Computed values

Crystal, Symmetry, System, Functional, Remark, Result
monoclinic monocalcium aluminate (CaAl2O4), P21/m, "element: Ca, temperature: 1200, vacancies: 2", "PET-MAD, by classical dynamics", an upper limit, "base-10 logarithm of the calcium tracer diffusivity D* (or its upper bound) at 1200 K and 2% vacancies on the Ca sublattice, by MD using a universal MLIP -6.15 cm²/s; log σ_ion (or upper bound) for Ca from uMLIP MD at T = 1200 K and 2% Ca-site vacancy concentration -1.26 S/cm"
NaMgSbO4, P1, -, r²SCAN, -, ΔEf -2.08 eV per atom
BaGeO3, R-3, (0001) surface, r2SCAN+rVV10, -, semilocal IP 2.31 eV; semilocal EA -1.56 eV
"SnS doped to 10^18.5 cm⁻³ with sodium, grown at 300 °C in 10^−2 bar of hydrogen with the anion chemical potential a fraction 1 of the way from the anion-poor to the anion-rich limit, and subsequently annealed at 250 °C", -, -, r2SCAN, "hydrogen from H2 or its compound with the anion, whichever gives it the lower chemical potential; in holes, at the solubility limit", log10 of the doping limit per cubic centimeter 20.09
Au2ZrCl6, C2/m, (001) surface, r2SCAN+rVV10, -, surface energy per unit area 0.10 J/m²
rhombohedral Co2CuGa4, R-3m, -, r²SCAN, -, ΔEf -0.12 eV per atom
hexagonal Rh2Pt3Ga, P63/mcm, -, GGA-PBEsol, -, atomic volume 14.4 Å3/atom
cubic IrCu7, Fm-3m, (111) facet, r²SCAN, -, "non-dissociative CH4 adsorption energy with the r2SCAN functional -0.12 eV; EFS(CH4 dissociation, adjacent fragments, r²SCAN) -0.09 eV"
orthorhombic ordered W0.5Mo0.5O3, Pnma, -, r²SCAN, -, atomic volume 14.4 Å3/atom
tetragonal Cs3CaSnCl7, I4mm, -, r2SCAN+rVV10, -, calculated bandgap 1.59 eV
antifluorite potassium sulfide, -, -, "derived from HSE06, and from the study of self-trapping (r2SCAN, with the carrier's self-interaction removed)", -, calculated band gap minus the self-trapped hole level depth 2.39 eV
vacant four-coordinate lattice site next to Ti in Y2O3 at a chemical potential offset Δμ(O) = −4 eV, -, -, HSE, -, trap depth of the first electron 2.40 eV; structural relaxation energy associated with the first electron 1.21 eV; U_eff 0.153 eV; EB 0.514 eV